Formula  Symmetry  Case  Method  Remark  Surface energy σ [J m-2]
intermetallic Ba2Mg2ScBi4(001)  C2/m  14.4 Å film  LDA  doubtful: it includes the strain energy of another functional's geometry  0.53
ZrPd2O6 (zirconium palladium oxide)  P-31m  (11-20) face, 10.2 Å film  r2SCAN  -  1.76
Zr2TaMoC4 (zirconium tantalum molybdenum carbide)  R3m  (11-20) face, 8.0 Å film  SevenNet-l3i5 (machine-learned potential)  -  2.55
W5As4  I4/m  (110) surface, 6.8 Å film  PET-MAD-S 1.6 (machine-learned potential)  -  1.26
Fe3As (iron arsenide)  Pm-3m  (111) face, 4.1 Å film  MACE-MPA-0 (machine-learned potential)  -  1.22
CaCrO3 (calcium chromium oxide)  Pnma  (001) face, 10.5 Å film  HSE06  not the ground state; doubtful: it includes the strain energy of another functional's geometry  1.09
CuIrS2 (copper iridium sulfide)  C2/m  (100) face, 5.8 Å film  LDA  doubtful: it includes the strain energy of another functional's geometry  1.09
PtNi2  Cmcm  (001) surface, 9.2 Å film  MEAM (force field)  -  2.02
Sc4SiSe3  I4/mmm  (100) surface, 10.8 Å film  r2SCAN  -  0.62
intermetallic Ba3LaAg4(110)  P4/mmm  13.9 Å film  optB88-vdW  doubtful: it includes the strain energy of another functional's geometry  0.76
LiVTiSe4 (lithium vanadium titanium selenide)  Cm  (010) face, 5.2 Å film  r2SCAN  doubtful: it includes the strain energy of another functional's geometry  0.57
intermetallic MgScGa(001)  Pnma  12.4 Å film  PBEsol  -  1.33
CaMgS2  Cmcm  (001) surface, 13.7 Å film  rSCAN  doubtful: it includes the strain energy of another functional's geometry  0.35
In5AsSb4(100)  I-4  5.1 Å film  GAM  doubtful: it includes the strain energy of another functional's geometry  0.49
intermetallic YPtNi(10-10)  P-62m  5.9 Å film  PET-OMat-S (machine-learned potential)  -  1.47
intermetallic Ta2Ru3(110)  I4/mmm  4.5 Å film  LDA  doubtful: it includes the strain energy of another functional's geometry  2.70
LaVO4  I41/a  (001) surface, 11.9 Å film  HISS  doubtful: it includes the strain energy of another functional's geometry  0.69
Ru2AlP (ruthenium aluminum phosphide)  Cmcm  (100) face, 4.6 Å film  r2SCAN+rVV10  -  2.56
BaH4O2Br2(001)  C2/c  3.8 Å film  PBEsol  -  0.22
intermetallic Ta5Nb4Ru(110)  P4/mmm  9.1 Å film  r2SCAN+SOC  doubtful: it includes the strain energy of another functional's geometry  2.46
intermetallic ScZnIn2(001)  Cmcm  9.9 Å film  PBEsol  -  0.94
intermetallic Au3AgIn5(100)  I-4m2  9.2 Å film  HSE06  doubtful: it includes the strain energy of another functional's geometry  0.65
La3Pt2NiSn3  P-62m  (10-10) surface, 6.6 Å film  r2SCAN+rVV10  -  1.36
intermetallic Pd2CuAl3(11-20)  P-3m1  6.4 Å film  PET-OMat-S (machine-learned potential)  -  1.05